Relaxed structures from a DFT study of an O vacancy near the interface of La-doped HfO2/SiO2 on Si(001)

They can include metastable forms and reference structures, such as a clean host or a free molecule. Learned potentials proposed many of the starting structures, and made any amorphous part.

A reaction's end (H6Hf29La4O127Si122), relaxed in HSE06:
288
Lattice="10.8885 0 0 0 10.8885 0 -0.2157 0.2866 38.3443" pbc="T T T"
Si 7.396 1.527 0.193
Si 3.58 9.499 0.332
Si 6.47 6.644 0.359
Si 9.285 4.001 0.5
Si 4.347 4.379 0.528
Si 1.658 7.042 0.475
Si 9.984 10.063 0.582
Si 0.716 0.977 0.667
Si 5.563 2.647 1.519
Si 5.343 8.351 1.551
Si 8.049 5.544 1.734
Si 0.027 8.232 1.707
Si 2.531 0.057 1.821
Si 8.276 0.123 1.85
Si 10.778 2.803 1.857
Si 2.797 5.54 1.856
Si 4.065 1.446 2.962
Si 9.469 6.906 3.024
Si 6.746 9.625 2.988
Si 6.751 4.084 3.054
Si 1.34 4.172 3.099
Si 4.097 7.002 3.117
Si 1.284 9.558 3.211
Si 9.465 1.516 3.288
Si 5.381 0.085 4.371
Si 2.718 2.791 4.399
Si 5.416 5.524 4.395
Si 10.827 5.544 4.408
Si 8.1 8.259 4.379
Si 10.835 0.08 4.526
Si 8.063 2.848 4.549
Si 2.689 8.246 4.52
Si 1.354 1.445 5.81
Si 6.697 1.432 5.811
Si 4.03 4.185 5.762
Si 9.481 4.209 5.816
Si 1.292 6.874 5.81
Si 6.781 6.874 5.768
Si 4.054 9.638 5.804
Si 9.435 9.6 5.797
Si 8.084 0.07 7.141
Si 5.354 2.819 7.149
Si 10.839 2.815 7.134
Si 2.657 5.507 7.139
Si 5.404 8.239 7.124
Si 10.817 8.255 7.145
Si 2.693 0.084 7.177
Si 8.125 5.551 7.174
Si 9.454 1.442 8.476
Si 4.012 1.466 8.531
Si 1.299 4.163 8.503
Si 6.74 4.167 8.499
Si 4.024 6.882 8.48
Si 9.475 6.914 8.524
Si 1.301 9.606 8.51
Si 6.741 9.604 8.502
Si -0.053 0.115 9.842
Si 5.399 0.101 9.846
Si 8.067 2.768 9.85
Si -0.047 5.54 9.846
Si 2.62 2.797 9.873
Si 5.373 5.527 9.852
Si 2.661 8.22 9.857
Si 8.096 8.261 9.863
Si 9.466 4.141 11.127
Si 3.996 4.15 11.192
Si 1.316 6.853 11.249
Si 6.738 6.889 11.211
Si 4.033 9.625 11.159
Si 9.453 9.661 11.171
Si 6.699 1.444 11.282
Si 1.272 1.459 11.267
Si 8.097 5.439 12.477
Si 5.381 8.294 12.533
Si 10.812 8.297 12.485
Si 2.702 10.965 12.544
Si 8.126 0.099 12.597
Si 5.251 2.791 12.626
Si 10.762 2.857 12.588
Si 2.664 5.432 12.616
Si 9.476 6.84 13.733
Si 4.037 6.892 13.849
Si 1.294 9.648 13.847
Si 6.686 4.158 13.88
Si 6.753 9.626 13.937
Si 9.415 1.521 13.985
Si 3.891 1.43 14.088
Si 1.285 4.072 14.053
Si 0.305 0.481 15.074
Si 0.213 5.861 15.114
Si 7.916 7.919 15.065
Si 2.466 8.059 15.11
Si 5.617 5.792 15.172
Si 5.601 0.308 15.275
Si 7.749 2.626 15.297
Si 1.968 2.186 15.408
O 6.778 6.881 15.623
O 1.336 6.967 15.556
O 6.683 1.453 15.743
O 8.843 8.371 16.335
H 5.016 5.223 16.404
H 10.789 10.875 16.406
O 10.434 5.446 16.538
O 3.161 8.593 16.49
O 8.187 3.436 16.65
O 5.026 10.484 16.633
O 1.995 2.365 17.08
Si 3.768 9.796 17.361
O 2.615 10.852 17.668
Si 8.873 8.318 17.93
Si 10.466 5.638 18.118
Si 8.084 3.98 18.162
Si 1.877 1.26 18.296
O 7.188 5.323 18.328
O 9.41 9.744 18.404
O 9.839 7.111 18.538
O 7.398 7.989 18.489
O 0.335 0.821 18.607
O 9.561 4.424 18.683
O 1.056 5.603 18.754
O 4.268 9.2 18.789
O 7.436 2.812 19.045
O 5.149 6.731 19.041
Si 6.767 6.645 19.165
Si 10.256 10.688 19.411
O 2.539 1.683 19.706
Si 4.225 7.859 19.727
O 5.637 1.003 19.86
O 2.753 7.227 19.979
O 3.149 4.666 20.085
Si 1.996 5.789 20.051
Si 6.486 2.302 20.238
O 0.253 9.585 20.253
O 9.281 0.579 20.395
O 5.533 3.598 20.631
O 7.225 6.668 20.713
O 2.793 9.889 20.882
O 5.035 8.465 21.012
Hf 4.675 10.596 21.024
O 0.549 3.123 21.242
Si 4.206 4.314 21.259
O 1.014 5.689 21.364
La 9.882 7.424 21.482
Si 1.329 9.808 21.485
Hf 2.09 1.979 21.648
O 7.378 2.122 21.58
O 9.454 5.017 21.596
O 8.401 9.171 21.634
Si 0.017 4.438 21.967
O 4.831 5.599 22.008
Hf 8.257 0.286 22.058
O 0.991 0.344 22.216
O 3.862 0.917 22.326
O 3.417 3.427 22.34
Hf 6.713 8.295 22.316
O 6.249 10.395 22.298
La 7.26 4.627 22.403
O 0.98 8.612 22.463
O 7.74 6.783 23.135
O 9.499 0.569 23.502
O 0.031 4.174 23.547
O 2.562 6.886 23.708
O 10.154 7.396 23.732
O 5.229 8.088 23.821
O 1.928 1.962 23.926
Hf 4.383 6.343 23.874
O 5.757 2.377 24.085
Hf 3.947 1.672 24.229
O 7.489 9.084 24.32
Hf 0.361 0.802 24.41
O 6.057 5.021 24.376
Hf 1.052 7.917 24.473
Hf 8.571 7.435 24.948
O 1.263 9.996 25.008
O 4.085 10.741 25.063
Hf 5.817 9.67 25.297
Hf 10.69 4.305 25.51
O 0.733 6.071 25.453
O 8.954 5.448 25.56
O 10.409 2.148 25.694
Hf 6.007 3.538 25.723
O 4.088 5.877 25.821
O 4.191 2.605 26.192
O 9.82 8.421 26.197
O 7.731 2.876 26.331
O 2.161 7.974 26.311
O 4.773 8.615 26.602
Hf 2.752 9.87 26.629
O 6.62 10.889 26.616
O 7.342 7.294 26.705
O 1.477 4.05 26.806
Hf 2.248 5.972 26.788
O 1.821 0.788 27.083
O 6.299 4.935 27.275
Hf 5.35 6.749 27.254
Hf 9.188 1.978 27.417
O 9.85 4.094 27.529
Hf 8.261 5.455 27.54
O 9.732 10.912 27.703
Hf 3.267 1.947 27.93
Hf 9.117 8.824 27.993
O 4.127 10.837 27.991
O 3.754 5.936 28.275
O 1.048 6.162 28.427
Hf 6.181 0.295 28.52
O 1.849 9.486 28.527
O 9.133 6.857 28.703
O -0.123 2.156 28.795
Hf 0.675 4.057 28.803
O 7.641 1.752 28.912
O 7.397 9.474 28.864
Hf 0.491 11.093 29.045
O 5.074 2.06 29.09
O 2.519 3.376 29.17
O 5.85 7.023 29.21
O 8.026 4.663 29.431
O 10.463 9.196 29.453
O 2.391 0.902 29.683
Hf 1.256 7.719 29.773
O 3.35 7.975 29.893
Hf 3.338 9.999 30.061
Hf 6.76 3.255 30.152
Hf 4.137 6.065 30.233
O 5.367 10.14 30.186
Hf 6.447 8.432 30.427
O 5.138 4.35 30.499
O -0.04 4.642 30.675
O 2.177 5.788 30.828
Hf 9.098 5.932 30.831
H 8.428 11.006 30.87
O 10.711 7.169 30.987
O 8.126 7.724 31.036
O 0.05 0.528 31.108
La 3.646 2.309 31.228
O 1.596 9.155 31.3
H 7.992 10.774 31.448
O 6.171 1.979 31.659
O 5.21 7.28 31.69
O 1.23 2.91 31.786
O 7.916 4.245 31.824
Si 1.372 4.668 31.805
O 3.443 10.837 31.93
La 9.898 9.023 31.999
Si 0.103 1.76 32.158
O 9.478 2.289 32.229
O 3.041 4.322 32.499
O 9.315 6.477 32.912
Si 8.55 3.351 33.027
O 0.756 5.263 33.163
Hf 2.432 9.626 33.154
Si 6.112 1.892 33.291
Si 4.833 7.358 33.295
O 3.315 7.895 33.401
O 4.86 2.956 33.601
O 0.514 1.293 33.675
O 4.944 5.777 33.738
O 5.942 0.379 33.786
Si 4.066 4.408 33.762
Si 6.82 9.78 33.834
O 7.441 2.567 33.894
Si 10.212 5.568 33.864
O 0.412 9.688 33.908
O 5.784 8.448 33.991
O 9.446 4.154 34.081
O 3.123 10.67 34.684
Si 0.086 11.048 34.786
O 3.3 4.422 35.152
O 9.454 0.434 35.271
O 10.522 6.158 35.328
O 7.354 9.835 35.423
Si 2.655 0.427 36.058
O 2.782 2.04 36.067
O 1.035 11.029 36.095
Si 2.562 3.608 36.318
Si 8.284 10.785 36.31
O 1.025 4.112 36.364
Si 0.13 5.433 36.68
O 7.348 1.01 37.091
O 3.488 10.674 37.302
O 9.746 4.987 37.548
O 0.955 6.547 37.488
H 6.889 7.457 37.47
O 9.114 9.977 37.455
H 0.85 1.8 37.687
O 3.254 3.986 37.703
O 5.149 5.788 38.246
O 8.036 3.168 38.263
O 2.443 8.498 38.272

A reaction's end (H6Hf29La4O127Si122), relaxed in HSE06:
288
Lattice="10.8885 0 0 0 10.8885 0 -0.2157 0.2866 38.3443" pbc="T T T"
Si 7.387 1.599 0.285
Si 3.551 9.538 0.326
Si 6.463 6.673 0.383
Si 9.289 4.058 0.545
Si 4.345 4.393 0.533
Si 1.632 7.072 0.483
Si 0.71 1.011 0.701
Si 9.981 10.103 0.667
Si 5.553 2.69 1.576
Si 5.329 8.392 1.552
Si 2.53 0.09 1.841
Si 2.781 5.56 1.847
Si 8.046 5.594 1.773
Si 0.026 8.259 1.752
Si 8.269 0.168 1.915
Si 10.775 2.84 1.887
Si 4.056 1.475 2.996
Si 6.73 9.653 3.013
Si 6.753 4.126 3.091
Si 1.339 4.205 3.122
Si 9.463 6.944 3.067
Si 4.085 7.027 3.113
Si 1.291 9.59 3.239
Si 9.471 1.558 3.334
Si 5.373 0.111 4.4
Si 2.71 2.821 4.426
Si 5.405 5.561 4.413
Si 10.823 5.572 4.434
Si 8.088 8.295 4.409
Si 2.691 8.268 4.537
Si 10.838 0.109 4.556
Si 8.06 2.884 4.585
Si 1.352 1.475 5.839
Si 6.692 1.46 5.834
Si 4.026 4.216 5.783
Si 9.48 4.24 5.846
Si 1.289 6.903 5.83
Si 6.771 6.905 5.791
Si 9.43 9.632 5.821
Si 4.049 9.659 5.827
Si 5.398 8.266 7.149
Si 2.688 0.107 7.198
Si 8.078 0.099 7.164
Si 5.347 2.847 7.168
Si 10.833 2.841 7.16
Si 2.651 5.534 7.16
Si 8.117 5.58 7.195
Si 10.81 8.282 7.164
Si 4.008 1.49 8.548
Si 9.448 1.467 8.498
Si 1.295 4.188 8.524
Si 6.734 4.191 8.518
Si 4.017 6.906 8.5
Si 9.469 6.94 8.543
Si 1.295 9.63 8.529
Si 6.736 9.63 8.522
Si 5.393 0.125 9.864
Si 10.828 0.137 9.859
Si 2.615 2.818 9.89
Si 8.059 2.791 9.868
Si 5.366 5.549 9.87
Si -0.055 5.564 9.863
Si 2.653 8.242 9.875
Si 8.09 8.283 9.881
Si 9.459 4.162 11.142
Si 3.991 4.168 11.207
Si 6.731 6.909 11.225
Si 4.026 9.647 11.175
Si 9.447 9.682 11.186
Si 1.266 1.48 11.282
Si 6.692 1.465 11.299
Si 1.309 6.873 11.265
Si 8.087 5.456 12.489
Si 5.372 8.313 12.545
Si 10.804 8.316 12.498
Si 2.694 0.095 12.558
Si 8.118 0.117 12.608
Si 5.242 2.809 12.642
Si 10.754 2.876 12.6
Si 2.656 5.448 12.627
Si 9.468 6.856 13.74
Si 6.679 4.174 13.894
Si 4.029 6.907 13.857
Si 6.747 9.643 13.946
Si 1.286 9.665 13.86
Si 9.409 1.536 13.993
Si 3.883 1.447 14.103
Si 1.279 4.087 14.063
Si 0.296 0.497 15.086
Si 0.202 5.874 15.119
Si 7.91 7.934 15.072
Si 2.456 8.069 15.117
Si 5.609 5.808 15.183
Si 5.593 0.32 15.285
Si 7.743 2.635 15.304
Si 1.959 2.201 15.421
O 6.769 6.899 15.628
O 1.324 6.98 15.562
O 6.676 1.464 15.749
O 8.844 8.382 16.336
H 5.005 5.241 16.414
H 10.774 10.89 16.415
O 10.418 5.452 16.537
O 3.158 8.597 16.493
O 5.021 10.49 16.638
O 8.189 3.437 16.654
O 1.986 2.379 17.09
Si 3.758 9.805 17.363
O 2.603 10.862 17.65
Si 8.867 8.324 17.932
Si 10.457 5.641 18.118
Si 8.075 3.982 18.167
Si 1.869 1.263 18.299
O 7.174 5.323 18.313
O 9.401 9.75 18.405
O 9.833 7.115 18.537
O 7.389 7.99 18.476
O 0.327 0.824 18.606
O 9.55 4.431 18.686
O 1.051 5.601 18.742
O 4.248 9.208 18.792
O 7.425 2.814 19.046
O 5.135 6.737 19.017
Si 6.753 6.646 19.15
Si 10.253 10.688 19.414
O 2.539 1.669 19.708
Si 4.212 7.857 19.719
O 5.64 0.982 19.849
Si 1.987 5.781 20.045
O 2.744 7.22 19.972
O 3.141 4.658 20.08
Si 6.476 2.287 20.235
O 0.255 9.581 20.242
O 9.282 0.577 20.401
O 5.513 3.574 20.631
O 7.211 6.661 20.695
O 2.789 9.866 20.9
O 5.032 8.458 20.997
Hf 4.667 10.588 21.022
O 0.54 3.115 21.213
Si 4.193 4.302 21.258
O 0.998 5.679 21.351
La 9.868 7.405 21.468
Si 1.319 9.794 21.488
Hf 2.073 1.972 21.649
O 7.369 2.106 21.576
O 9.438 4.997 21.584
O 8.389 9.163 21.613
Si 0.004 4.423 21.951
O 4.827 5.584 22.002
Hf 8.25 0.271 22.058
O 0.981 0.333 22.212
O 3.859 0.928 22.304
O 3.394 3.428 22.344
Hf 6.705 8.28 22.298
O 6.234 10.385 22.308
La 7.246 4.599 22.403
O 0.949 8.601 22.461
O 7.735 6.765 23.105
O 9.493 0.544 23.5
O 0.027 4.146 23.528
O 2.553 6.877 23.695
O 10.153 7.325 23.706
O 5.219 8.085 23.791
O 1.917 1.947 23.918
Hf 4.376 6.34 23.864
O 5.751 2.399 24.064
Hf 3.941 1.681 24.211
O 7.49 9.059 24.303
Hf 0.356 0.779 24.41
O 6.065 5.031 24.37
Hf 1.031 7.887 24.47
Hf 8.563 7.391 24.914
O 1.255 9.966 24.992
O 4.063 10.739 25.017
Hf 5.809 9.684 25.246
O 0.742 6.035 25.445
Hf 10.695 4.274 25.494
O 8.957 5.413 25.534
O 10.389 2.128 25.678
Hf 5.992 3.549 25.716
O 4.097 5.866 25.807
O 9.846 8.383 26.136
O 4.178 2.603 26.167
O 7.724 2.916 26.343
O 2.165 7.945 26.299
O 6.584 10.949 26.54
O 4.785 8.624 26.561
Hf 2.744 9.851 26.593
O 7.363 7.264 26.674
O 1.496 4.008 26.79
Hf 2.264 5.939 26.771
O 1.792 0.771 27.041
O 6.279 4.937 27.268
Hf 5.366 6.769 27.253
Hf 9.171 1.958 27.403
O 9.862 4.07 27.508
Hf 8.252 5.404 27.512
O 9.713 10.884 27.657
Hf 3.237 1.932 27.889
Hf 9.103 8.773 27.917
O 4.103 10.844 27.935
O 3.762 5.925 28.259
O 1.049 6.118 28.407
Hf 6.159 0.29 28.46
O 1.834 9.468 28.492
O 9.114 6.819 28.662
O 7.337 9.415 28.689
O -0.142 2.124 28.773
Hf 0.673 4.027 28.784
O 7.619 1.723 28.885
Hf 0.465 11.058 29.003
O 5.058 2.056 29.065
O 2.509 3.342 29.162
O 5.848 7.044 29.19
O 8.026 4.593 29.408
O 10.441 9.15 29.393
O 2.369 0.874 29.648
Hf 1.239 7.677 29.736
O 3.31 7.958 29.863
Hf 3.316 9.975 30.028
Hf 6.736 3.216 30.136
O 5.325 10.153 30.118
Hf 4.188 6.098 30.2
Hf 6.545 8.538 30.39
O 5.138 4.346 30.499
O -0.007 4.593 30.668
O 2.214 5.76 30.832
Hf 9.084 5.855 30.818
O 10.685 7.12 30.934
O 0.028 0.484 31.073
O 8.062 7.538 31.072
La 3.618 2.286 31.183
H 7.772 9.932 31.184
O 1.55 9.124 31.268
O 6.119 1.943 31.672
O 5.209 7.399 31.671
O 1.222 2.856 31.795
O 7.88 4.203 31.825
Si 1.388 4.636 31.789
La 9.828 8.995 31.861
O 3.401 10.81 31.914
Si 0.068 1.72 32.117
O 9.442 2.256 32.144
O 3.031 4.26 32.508
O 9.323 6.4 32.901
Si 8.554 3.303 32.996
Hf 2.337 9.623 33.111
O 0.78 5.226 33.159
Si 4.784 7.395 33.244
Si 6.092 1.915 33.293
H 7.762 9.736 33.333
O 3.279 7.929 33.404
O 0.391 1.259 33.663
O 4.888 2.988 33.652
O 4.9 5.816 33.689
Si 4.053 4.42 33.755
Si 10.228 5.508 33.848
O 5.874 0.399 33.852
O 7.465 2.497 33.882
O 0.317 9.655 33.876
O 5.736 8.492 33.999
O 9.478 4.077 34.051
Si 6.586 9.856 34.211
O 3.039 10.665 34.662
Si -0.016 11 34.76
O 3.298 4.447 35.156
O 9.334 0.321 35.272
O 10.508 6.112 35.317
O 7.132 9.876 35.73
Si 2.563 0.434 36.028
O 2.713 2.047 36.033
O 0.942 11.034 36.068
Si 2.568 3.618 36.319
O 1.042 4.144 36.427
Si 8.241 10.82 36.442
Si 0.122 5.454 36.694
O 7.362 1.101 37.175
O 3.408 10.694 37.278
O 0.914 6.609 37.483
H 6.891 7.469 37.492
O 9.091 10.007 37.547
O 9.743 5.013 37.576
H 0.828 1.797 37.702
O 3.317 3.949 37.691
O 8.01 3.244 38.338
O 5.148 5.812 38.268
O 2.423 8.525 38.293

A reaction's end (H4Hf29La4O127Si122), relaxed in HSE06:
286
Lattice="10.8885 0 0 0 10.8885 0 -0.2157 0.2866 38.3443" pbc="T T T"
Si 7.384 1.511 0.175
Si 3.57 9.487 0.332
Si 6.46 6.633 0.357
Si 9.272 3.986 0.495
Si 4.338 4.369 0.528
Si 1.651 7.031 0.475
Si 9.97 10.051 0.559
Si 0.705 0.964 0.659
Si 5.554 2.635 1.514
Si 5.333 8.34 1.55
Si 8.038 5.53 1.731
Si 0.013 8.223 1.696
Si 2.519 0.046 1.817
Si 8.266 0.109 1.835
Si 10.767 2.791 1.85
Si 2.788 5.53 1.856
Si 4.054 1.436 2.957
Si 9.459 6.895 3.018
Si 6.738 9.616 2.983
Si 6.74 4.072 3.051
Si 1.33 4.16 3.095
Si 4.088 6.992 3.117
Si 1.27 9.547 3.205
Si 9.452 1.502 3.279
Si 5.373 0.075 4.367
Si 2.709 2.781 4.396
Si 5.407 5.514 4.394
Si 10.818 5.535 4.403
Si 8.092 8.25 4.375
Si 10.823 0.07 4.521
Si 8.055 2.836 4.544
Si 2.678 8.238 4.516
Si 1.344 1.436 5.806
Si 6.688 1.423 5.808
Si 4.021 4.175 5.76
Si 9.473 4.199 5.811
Si 1.283 6.865 5.807
Si 6.773 6.866 5.765
Si 4.045 9.629 5.8
Si 9.426 9.59 5.795
Si 8.076 0.062 7.139
Si 5.346 2.811 7.147
Si 10.831 2.807 7.131
Si 2.649 5.5 7.138
Si 5.396 8.232 7.121
Si 10.809 8.247 7.143
Si 2.685 0.076 7.174
Si 8.118 5.543 7.171
Si 9.447 1.435 8.475
Si 4.005 1.459 8.529
Si 1.291 4.155 8.502
Si 6.733 4.16 8.497
Si 4.017 6.875 8.478
Si 9.468 6.906 8.523
Si 1.294 9.598 8.508
Si 6.733 9.597 8.5
Si 5.393 0.095 9.845
Si 10.829 0.108 9.841
Si 8.061 2.762 9.849
Si -0.053 5.534 9.846
Si 2.615 2.792 9.872
Si 5.368 5.521 9.852
Si 2.655 8.213 9.857
Si 8.09 8.255 9.862
Si 9.459 4.135 11.127
Si 3.991 4.144 11.192
Si 1.31 6.847 11.249
Si 6.733 6.883 11.211
Si 4.028 9.619 11.159
Si 9.447 9.655 11.171
Si 6.693 1.438 11.282
Si 1.267 1.454 11.266
Si 8.093 5.435 12.479
Si 5.377 8.29 12.534
Si 10.807 8.291 12.486
Si 2.697 10.961 12.543
Si 8.122 0.095 12.597
Si 5.247 2.786 12.627
Si 10.757 2.853 12.588
Si 2.66 5.428 12.617
Si 9.472 6.836 13.738
Si 1.289 9.645 13.847
Si 6.681 4.155 13.882
Si 4.033 6.889 13.85
Si 6.751 9.622 13.938
Si 9.411 1.518 13.988
Si 3.888 1.425 14.089
Si 1.281 4.068 14.053
Si 0.301 0.478 15.076
Si 0.211 5.857 15.117
Si 7.913 7.916 15.069
Si 2.463 8.058 15.112
Si 5.614 5.789 15.174
Si 5.6 0.305 15.276
Si 7.746 2.624 15.302
Si 1.965 2.183 15.408
O 6.774 6.878 15.626
O 1.334 6.965 15.556
O 6.68 1.451 15.745
O 8.839 8.369 16.34
H 5.012 5.22 16.407
H 10.787 10.871 16.408
O 10.439 5.444 16.544
O 3.155 8.594 16.492
O 5.026 10.479 16.634
O 8.182 3.437 16.654
O 1.994 2.365 17.079
Si 3.767 9.795 17.364
O 2.62 10.855 17.673
Si 8.873 8.318 17.935
Si 10.468 5.638 18.125
Si 8.084 3.982 18.167
Si 1.878 1.262 18.298
O 7.19 5.326 18.334
O 9.413 9.743 18.409
O 9.84 7.111 18.542
O 7.399 7.991 18.496
O 0.337 0.819 18.607
O 9.562 4.423 18.687
O 1.057 5.603 18.765
O 4.269 9.198 18.79
O 7.434 2.816 19.051
O 5.15 6.731 19.052
Si 6.768 6.647 19.173
Si 10.258 10.689 19.414
O 2.536 1.691 19.708
Si 4.226 7.862 19.735
O 5.635 1.013 19.867
O 2.754 7.231 19.988
O 3.152 4.67 20.101
Si 1.997 5.793 20.062
Si 6.487 2.31 20.248
O 0.255 9.589 20.26
O 9.286 0.584 20.396
O 5.537 3.607 20.645
O 7.226 6.672 20.721
O 2.796 9.898 20.882
O 5.037 8.471 21.019
Hf 4.679 10.602 21.03
O 0.55 3.126 21.255
Si 4.209 4.318 21.275
O 1.015 5.694 21.375
La 9.884 7.429 21.49
Si 1.334 9.812 21.49
O 7.383 2.128 21.587
O 9.454 5.022 21.6
O 8.407 9.179 21.637
Hf 2.09 1.98 21.652
Si 0.017 4.443 21.975
O 4.831 5.601 22.029
Hf 8.267 0.294 22.062
O 0.996 0.346 22.224
O 3.866 0.921 22.334
Hf 6.719 8.307 22.322
O 6.257 10.406 22.298
O 3.419 3.426 22.352
La 7.263 4.635 22.417
O 0.992 8.612 22.466
O 7.752 6.799 23.14
O 9.509 0.578 23.508
O 0.024 4.185 23.556
O 2.57 6.889 23.725
O 10.158 7.412 23.742
O 5.238 8.107 23.831
O 1.93 1.97 23.933
Hf 4.396 6.36 23.89
O 5.753 2.429 24.084
Hf 3.953 1.697 24.228
O 7.496 9.103 24.322
Hf 0.366 0.813 24.425
O 6.079 5.059 24.391
Hf 1.059 7.926 24.479
Hf 8.578 7.457 24.956
O 1.278 10.003 25.008
O 4.11 10.768 25.072
Hf 5.828 9.682 25.311
Hf 10.685 4.319 25.518
O 0.733 6.082 25.461
O 8.95 5.472 25.575
O 10.403 2.163 25.7
Hf 6.001 3.576 25.736
O 4.105 5.881 25.836
O 4.193 2.625 26.197
O 9.825 8.442 26.203
O 7.711 2.874 26.334
O 2.167 7.979 26.317
O 4.765 8.626 26.602
Hf 2.76 9.877 26.629
O 7.358 7.352 26.741
O 6.652 10.852 26.662
O 1.475 4.057 26.805
Hf 2.257 5.977 26.787
O 1.821 0.797 27.074
O 6.314 4.974 27.285
Hf 5.357 6.779 27.283
Hf 9.176 1.989 27.419
O 9.842 4.105 27.535
Hf 8.275 5.486 27.559
O 9.726 10.924 27.695
Hf 3.269 1.952 27.927
Hf 9.095 8.841 27.993
O 4.129 10.85 27.994
O 3.76 5.956 28.284
O 1.052 6.163 28.424
O 1.846 9.495 28.519
Hf 6.185 0.309 28.554
O 9.15 6.879 28.713
O -0.125 2.164 28.79
Hf 0.678 4.061 28.803
O 7.641 1.776 28.924
O 7.441 9.538 28.979
Hf 0.482 11.1 29.031
O 5.071 2.073 29.098
O 2.522 3.381 29.165
O 5.841 7.085 29.236
O 8.023 4.688 29.444
O 10.461 9.198 29.44
O 2.377 0.91 29.681
Hf 1.247 7.721 29.762
O 3.325 7.983 29.908
Hf 3.321 10.008 30.061
Hf 6.763 3.272 30.165
Hf 4.139 6.085 30.243
O 5.342 10.153 30.193
O 5.139 4.368 30.505
Hf 6.453 8.472 30.497
O -0.043 4.648 30.674
O 2.179 5.781 30.829
Hf 9.101 5.935 30.849
O -0.171 7.177 31
O 8.134 7.718 31.05
O 0.006 0.522 31.093
La 3.642 2.314 31.224
O 1.572 9.171 31.295
O 6.165 1.985 31.66
O 5.196 7.289 31.71
O 1.216 2.903 31.768
O 7.914 4.24 31.834
Si 1.368 4.664 31.802
O 3.424 10.843 31.932
La 9.91 9.046 31.961
Si 0.089 1.754 32.145
O 9.462 2.275 32.236
O 3.028 4.311 32.503
O 9.312 6.46 32.919
Si 8.544 3.341 33.036
O 0.752 5.249 33.164
Hf 2.413 9.629 33.152
Si 6.1 1.9 33.29
Si 4.805 7.362 33.309
O 3.285 7.893 33.404
O 4.853 2.963 33.605
O 0.522 1.283 33.656
O 5.908 0.389 33.784
Si 4.049 4.407 33.768
O 4.919 5.782 33.752
Si 6.772 9.794 33.786
O 7.43 2.563 33.903
Si 10.211 5.554 33.869
O 0.392 9.685 33.901
O 5.75 8.461 34.003
O 9.447 4.139 34.089
O 3.117 10.659 34.684
Si 0.081 11.052 34.776
O 3.276 4.418 35.154
O 9.456 0.461 35.263
O 10.522 6.147 35.331
O 7.382 9.843 35.351
Si 2.649 0.417 36.056
O 2.779 2.03 36.065
O 1.029 11.024 36.086
Si 2.55 3.596 36.321
Si 8.279 10.787 36.279
O 1.009 4.092 36.375
Si 0.121 5.419 36.684
O 7.329 0.996 37.07
O 3.479 10.663 37.301
O 9.101 9.973 37.427
O 9.731 4.982 37.548
O 0.95 6.53 37.491
H 6.879 7.447 37.469
H 0.845 1.79 37.683
O 3.245 3.974 37.704
O 5.138 5.779 38.243
O 8.03 3.15 38.25
O 2.434 8.486 38.269
